Computed values

| Compound | System | Theory | Remark | BE(Ru 3d5/2) relative to the Fermi edge with single-line experimental calibration [eV] | ΔBE(Ru 3d5/2) vs. the substrate peak [eV] |
|---|---|---|---|---|---|
| Ru(0001), with a quarter layer of O in hcp hollows (2×2) | surface Ru atom (bonded to H and 9 Ru, and to Si of the adsorbate; 1.2 Å below the adsorbate-free surface's top heavy atom) beside intact adsorbed SiH2(NMe2)2, coverage 0.99 per nm² | PBEsol ΔSCF on r2SCAN+rVV10 geometries | its lab check passed, but had no case like this; at best metastable, as a reacted form is lower; a bond of the surface opens | 279.86 | -0.13 |